Computed values

Crystal	System	Theory	Remark	Hill-averaged bulk modulus [GPa]	GH [GPa]
polar orthorhombic (Pca21) Hf0.5Zr0.5O2 with Eu on 12.5% of the cation sites and compensating vacancies on 3.12% of the O sites	stress-free, one quasi-random Hf14Zr14Eu4O62 cell	HSE06 hybrid DFT	not checked against measurements	194	88
polar Pca2₁ phase of ZrO2 with 6.25 cat.% Ca and 12.5 cat.% Ta	0 GPa, Zr26Ta4Ca2O64 quasirandom supercell, single configuration	HSE06 hybrid DFT	not checked against measurements	190	98
polar Pca2₁ phase of Hf0.5Zr0.5O2 with 6.25 cat.% Sr and 6.25 cat.% W	0 GPa, Hf14Zr14Sr2W2O64 quasirandom supercell, single configuration	r2SCAN meta-GGA	not checked against measurements	174	94
polar orthorhombic (Pca21) ZrO2 with Y on 6.25% of the cation sites and V on 6.25% of the cation sites	stress-free, one quasi-random Zr28Y2V2O64 cell	DFT-LDA	not checked against measurements; uncertain, as one strain is very soft	198	89
polar orthorhombic (Pca21) ZrO2 with Ca on 3.12% of the cation sites and W on 3.12% of the cation sites	stress-free, one quasi-random Zr30CaWO64 cell	DFT (PBEsol)	not checked against measurements	196	99
polar orthorhombic (Pca21) Hf0.5Zr0.5O2 with Y on 6.25% of the cation sites and Cl on 3.12% of the anion sites	stress-free, one quasi-random Hf15Zr15Y2O62Cl2 cell	r²SCAN+rVV10	not checked against measurements	201	106
polar orthorhombic (Pca21) ZrO2 with Zn on 6.25% of the cation sites and W on 6.25% of the cation sites	stress-free, one quasi-random Zr28Zn2W2O64 cell	r²SCAN+rVV10	not checked against measurements	190	97
P21/c monoclinic Hf0.5Zr0.5O2 with cation-site La (3.12%) and anion-site H (1.56%)	0 GPa, Zr16Hf15LaO63H quasirandom supercell, single configuration	r²SCAN+rVV10	not checked against measurements	173	93
polar Pca2₁ phase of ZrO2 with 3.12 cat.% Si and 3.12 cat.% Sn	0 GPa, Zr30SiSnO64 quasirandom supercell, single configuration	DFT (PBEsol)	not checked against measurements	179	89
polar orthorhombic (space group No. 29) ZrO2 co-substituted with Y (12.5% of cation sites) and Si (6.25% of cation sites) plus compensating O-site vacancies (3.12% of O sites)	0 GPa, Zr26Y4Si2O62 quasirandom supercell, single configuration	DFT (PBEsol)	not checked against measurements	184	76
polar orthorhombic (Pca21) ZrO2 with V on 3.12% of the cation sites and N on 1.56% of the anion sites	stress-free, one quasi-random Zr31VO63N cell	r2SCAN meta-GGA	not checked against measurements	193	100
polar orthorhombic (Pca21) ZrO2 with Sc on 12.5% of the cation sites and Mo on 6.25% of the cation sites	stress-free, one quasi-random Zr26Sc4Mo2O64 cell	HSE06 hybrid DFT	not checked against measurements; uncertain, as one strain is very soft	150	82